Simulation summary

interstitial hydrogen close to the interface of m-HfO₂(001) with amorphous SiO₂ (3.2 Å into the amorphous SiO2 from interface 2, bonded to 1 O at charge +1, bonded to 1 Si at charge -1) was studied in HISS (remark: one site in one model; a metastable level in HSE06; its depth differs with its charge; the same calculation in HSE06 missed its lab check), where its 0/-1 transition energy with respect to the valence-band top of monoclinic HfO₂ equals 4.16 eV.